amorphous Ga2O3, Ga atom (with a share of the trapped electrons; neighbours O at 1.80, 1.83, 1.85 and 1.88 Å; nearest metal Ga at 2.90 Å; 2.29 Å from the defect) at an O vacancy (charge 0; the missing O was bonded to 4 Ga; nearest metals Ga at 2.0 Å, Ga at 2.1 Å, Ga at 2.3 Å, Ga at 2.3 Å and Ga at 3.1 Å) / r²SCAN (remark: a learned potential made the glass) / ns(defect) − ns(no defect) within the same atom's sphere: 0.04
amorphous In-Ga-O with In:Ga = 2:1, In atom (with a share of the trapped electrons; neighbours O at 2.12, 2.19, 2.25 and 2.57 Å; nearest metal In at 2.81 Å; 5.16 Å from the defect) at interstitial H (charge -1; as a hydroxyl; nearest metals Ga at 2.4 Å, In at 2.6 Å, Ga at 2.8 Å, In at 3.0 Å and In at 3.1 Å) / r²SCAN (remark: a learned potential made the glass; metals trap two of the electrons, and in HSE06 such forms are almost never as stable as charge +1) / ns(defect) − ns(no defect) within the same atom's sphere: 0.19
amorphous In-Ga oxide (In:Ga = 1:1), In atom (with a share of the trapped electrons; neighbours O at 2.09, 2.11, 2.40 and 2.40 Å; nearest metal In at 2.80 Å; 2.63 Å from the defect) at interstitial H (charge -1; as a hydroxyl; nearest metals In at 2.5 Å, In at 2.5 Å, In at 2.6 Å, In at 2.8 Å and Ga at 3.0 Å) / r²SCAN (remark: a learned potential made the glass; metals trap two of the electrons, and in HSE06 such forms are almost never as stable as charge +1; includes a lasting rearrangement of the glass) / ns(defect) − ns(no defect) within the same atom's sphere: 0.12
amorphous In-Ga-Zn oxide (In:Ga:Zn = 5:1:6), Ga atom (with a share of the trapped electrons; neighbours O at 1.84, 1.86 and 1.94 Å; nearest metal Zn at 2.65 Å; 1.41 Å from the defect) at an O vacancy (charge 0; the missing O was bonded to 1 In, 1 Ga and 2 Zn; nearest metals Ga at 1.4 Å, Zn at 1.6 Å, Zn at 1.7 Å, In at 2.7 Å and Zn at 3.3 Å) / r²SCAN (remark: a learned potential made the glass) / ns(defect) − ns(no defect) within the same atom's sphere: 0.06
amorphous In-Zn-O with In:Zn = 1:5, Zn atom (with a share of the trapped electrons; neighbours O at 1.95, 2.02 and 2.02 Å; nearest metal In at 2.55 Å; 4.16 Å from the defect) at interstitial H (charge -1; as a hydroxyl; nearest metals Zn at 2.4 Å, Zn at 2.4 Å, Zn at 2.7 Å, Zn at 2.7 Å and Zn at 3.0 Å) / r²SCAN (remark: a learned potential made the glass; it may ionize in a larger cell; metals trap two of the electrons, and in HSE06 such forms are almost never as stable as charge +1; includes a lasting rearrangement of the glass) / ns(defect) − ns(no defect) within the same atom's sphere: 0.06
amorphous In-Ga-Zn oxide (In:Ga:Zn = 1:3:2), Ga atom (with a share of the trapped electrons; neighbours O at 1.88, 1.95 and 1.98 Å; nearest metal Ga at 2.52 Å; 1.64 Å from the defect) at an O vacancy holding one H (charge -1; as H on metal; the missing O was bonded to 2 Ga and 1 Zn; nearest metals Ga at 1.5 Å, Ga at 1.6 Å, Zn at 2.0 Å, Ga at 3.5 Å and Zn at 3.5 Å) / r²SCAN (remark: a learned potential made the glass; metals trap two of the electrons, and in HSE06 such forms are almost never as stable as charge +1) / ns(defect) − ns(no defect) within the same atom's sphere: 0.13
amorphous In-Ga-O with In:Ga = 1:5, Ga atom (with a share of the trapped electrons; neighbours O at 1.91, 1.92 and 1.95 Å; nearest metal In at 2.66 Å; 1.57 Å from the defect) at an O vacancy holding one H (charge -1; as H on metal; the missing O was bonded to 1 In and 2 Ga; nearest metals Ga at 1.6 Å, In at 1.7 Å, Ga at 2.2 Å, Ga at 3.3 Å and In at 3.4 Å) / r²SCAN (remark: a learned potential made the glass; metals trap two of the electrons, and in HSE06 such forms are almost never as stable as charge +1; includes a lasting rearrangement of the glass) / ns(defect) − ns(no defect) within the same atom's sphere: 0.15
amorphous InGaZnO4, Ga atom (with a share of the trapped electrons; neighbours O at 1.86, 1.91 and 1.95 Å; nearest metal Ga at 2.54 Å; 1.65 Å from the defect) at an O vacancy holding one H (charge -1; as H on metal; the missing O was bonded to 1 In and 2 Ga; nearest metals Ga at 1.7 Å, Ga at 1.8 Å, In at 2.4 Å, Zn at 2.8 Å and Zn at 3.2 Å) / r²SCAN (remark: a learned potential made the glass; metals trap two of the electrons, and in HSE06 such forms are almost never as stable as charge +1) / ns(defect) − ns(no defect) within the same atom's sphere: 0.10